Simulation summary

Crystal	Case	Functional	Remark	Distance from N to its nearest bonded Si neighbour [Å]	Maximum N–Si bond length [Å]	d(N–Ta_ads) [Å]
pristine (0001) facet of β-phase Si3N4	surface N atom (bonded to 2 Si, and to Ta of the adsorbate; level with the adsorbate-free surface's top heavy atom) beside intact adsorbed Ta(NMe2)5, coverage = 0.67/nm2	r2SCAN+rVV10	the surface is metastable, as it has a lower form; at best metastable, as a reacted form is lower	1.73	1.81	2.19